Computed values

* ZnSnSbAs (I-42d), chemically disordered alloy: hybrid DFT (HSE06) energy gap to the conduction band edge at the zone-boundary point k = (0.5, 0.5, 0) 0.92 eV
* (Ta0.375Nb0.625)2O5 (C2/c), chemically disordered alloy: hybrid DFT (HSE06) conduction band edge near k = (0.17, 0.44, −0.08) relative to the VBM 4.32 eV, energy gap to the conduction band edge at the zone-boundary point k = (0.5, 0.5, 0) 4.34 eV, conduction band edge near k = (0, 0.56, 0) relative to the VBM 4.34 eV, energy gap to the conduction band edge at the zone-boundary point k = (1, 0, 0) 4.44 eV
* GeSnS (Ge fraction 0.625) (Pnma), chemically disordered alloy: hybrid DFT (HSE06) E_c(Γ) − E_VBM 1.67 eV, conduction band edge near k = (0, 0.48, 0.09) relative to the VBM 1.68 eV, conduction band edge near k = (0, 0.38, 0.22) relative to the VBM 1.75 eV
* LaLu0.625Sc0.375O3 (Pnma), chemically disordered alloy: hybrid DFT (HSE06) conduction band edge near k = (0.05, 0.04, 0.25) relative to the VBM 6.10 eV, energy gap to the conduction band edge at the zone-boundary point k = (0.5, 0, 0.5) 6.46 eV
* GaAlAs (Ga fraction 0.745) (F-43m), chemically disordered alloy: hybrid DFT (HSE06) L-point conduction-band edge relative to the valence-band top 1.96 eV, X-point conduction-band edge relative to the top of the valence band 2.06 eV
* Ge0.75Pb0.25Se (Pnma), random alloy: hybrid DFT (HSE06) conduction band edge near k = (0, 0.38, 0) relative to the VBM 1.46 eV, conduction band edge near k = (0, 0.31, 0.23) relative to the VBM 1.56 eV, energy gap to the conduction band edge at the zone-boundary point k = (0, 0.5, 0) 1.70 eV
* As2S2.833O0.167 (P21/c), random alloy: hybrid DFT (HSE06) E_c(Γ) − E_VBM 2.85 eV, conduction band edge near k = (0.03, 0, 0.38) relative to the VBM 2.91 eV
* MgW0.35Mo0.65O4 (P2/c), chemically disordered alloy: hybrid DFT (HSE06) conduction band edge near k = (0, 0.34, 0) relative to the VBM 4.18 eV, conduction band edge near k = (0.26, 0.36, −0.25) relative to the VBM 4.36 eV, conduction band edge near k = (0.5, 0.44, 0) relative to the VBM 4.36 eV, conduction band edge near k = (0.4, 0.29, 0.11) relative to the VBM 4.38 eV, E_c(Γ) − E_VBM 4.45 eV
* CuAl0.25B0.75Se2 (I-42d), chemically disordered alloy: hybrid DFT (HSE06) conduction band edge near k = (0.23, 0, 1) relative to the VBM 2.69 eV
* AlNb0.35Ta0.65O4 (C2/m), chemically disordered alloy: hybrid DFT (HSE06) conduction band edge near k = (0.45, 0, 0.31) relative to the VBM 5.39 eV, conduction band edge near k = (0.83, 0, −0.17) relative to the VBM 5.47 eV, conduction band edge near k = (0.03, 0.43, 0.48) relative to the VBM 5.71 eV
* CuAl0.367Sc0.633O2 (P63/mmc), chemically disordered alloy: hybrid DFT (HSE06) E_c(Γ) − E_VBM 3.66 eV
* W(S0.936O0.064)2 (R3m), chemically disordered alloy: hybrid DFT (HSE06) conduction band edge near k = (0.33, 0.33, 0) relative to the VBM 1.66 eV
* Sc2Te1.875Se1.125 (Fddd), chemically disordered alloy: hybrid DFT (HSE06) energy gap to the conduction band edge at the zone-boundary point k = (0, 1, 0) 0.80 eV
* PbZr0.5Hf0.5O3 (Pbam), chemically disordered alloy: hybrid DFT (HSE06) energy gap to the conduction band edge at the zone-boundary point k = (0.5, 0, 0) 4.08 eV
* GaAlAs (Ga fraction 0.491) (F-43m), chemically disordered alloy: hybrid DFT (HSE06) X-point conduction-band edge relative to the top of the valence band 2.07 eV, L-point conduction-band edge relative to the valence-band top 2.22 eV
* ZnGe0.893Si0.107As2 (I-42d), chemically disordered alloy: hybrid DFT (HSE06) energy gap to the conduction band edge at the zone-boundary point k = (0.5, 0.5, 0) 1.37 eV
* Sb2S0.75Se2.25 (Pnma), chemically disordered alloy: hybrid DFT (HSE06) energy gap to the conduction band edge at the zone-boundary point k = (0.5, 0, 0) 1.75 eV, conduction band edge near k = (0.04, 0.28, 0.01) relative to the VBM 1.85 eV
* Cu2Si0.5Ge0.5Se3 (Cc), random alloy: hybrid DFT (HSE06) energy gap to the conduction band edge at the zone-boundary point k = (0, 1, 0) 1.14 eV
* InGaP (In fraction 0.108) (F-43m), chemically disordered alloy: hybrid DFT (HSE06) L-point conduction-band edge relative to the valence-band top 2.47 eV, conduction band edge near k = (0.39, 0.39, 0.39) relative to the VBM 2.56 eV
* Cu1.083Ag1.917PSe4 (Pmn21), chemically disordered alloy: hybrid DFT (HSE06) conduction band edge near k = (0, 0, 0.37) relative to the VBM 1.65 eV
* Ge0.943Pb0.057Te (R3m), chemically disordered alloy: hybrid DFT (HSE06) conduction band edge near k = (0.37, 0, 0.44) relative to the VBM 1.04 eV, energy gap to the conduction band edge at the zone-boundary point k = (0, 0, 1.5) 1.07 eV
* Cu3Sb0.5As0.5S4 (I-42m), chemically disordered alloy: hybrid DFT (HSE06) energy gap to the conduction band edge at the zone-boundary point k = (0.5, 0.5, 0.5) 0.84 eV
* InGaSe (In fraction 0.104) (P-6m2), chemically disordered alloy: hybrid DFT (HSE06) L-point conduction-band edge relative to the valence-band top 1.98 eV
* Ba0.762Pb0.238TiO3 (P4mm), chemically disordered alloy: hybrid DFT (HSE06) gaps to the conduction edge at other points (Z) 3.60 eV
* Al0.969B0.031As (F-43m), chemically disordered alloy: hybrid DFT (HSE06) conduction band edge near k = (0.78, 0, 0) relative to the VBM 2.32 eV
* Ge0.875Cd0.125Se (Pnma), chemically disordered alloy: hybrid DFT (HSE06) (remark: The cell didn't keep the structure that is given, since its atoms moved up to 1.0 Å from their sites, the atoms of one kind of site moved 0.71 Å together and it was strained by 10%, so its values are those of a distorted form) conduction band edge near k = (0, 0.38, 0) relative to the VBM 1.71 eV
* Mo0.25W0.75Se2 (P63/mmc), chemically disordered alloy: hybrid DFT (HSE06) band gap from the valence band maximum to the conduction band edge at K 1.67 eV
* (Bi0.75Sb0.25)2S3 (Pnma), chemically disordered alloy: hybrid DFT (HSE06) energy gap to the conduction band edge at the zone-boundary point k = (0, 0, 0.5) 2.05 eV, conduction band edge near k = (0, 0.26, 0) relative to the VBM 2.08 eV
* Cu2ZnSi0.875Ge0.125S4 (Pmn21), chemically disordered alloy: hybrid DFT (HSE06) conduction band edge near k = (0, 0, 0.4) relative to the VBM 2.93 eV, conduction band edge near k = (0, 0.5, 0.34) relative to the VBM 3.06 eV
* Cd0.1Mg0.9CN2 (R-3m), chemically disordered alloy: hybrid DFT (HSE06) conduction band edge near k = (0.46, 0, 0.84) relative to the VBM 4.84 eV
* Mg0.9Zn0.1SiAs2 (I-42d), chemically disordered alloy: hybrid DFT (HSE06) conduction band edge near k = (0.07, 0, 1) relative to the VBM 2.17 eV
* Ca4Bi0.467As1.533O (I4/mmm), chemically disordered alloy: hybrid DFT (HSE06) conduction band edge near k = (0, 0, 0.48) relative to the VBM 1.93 eV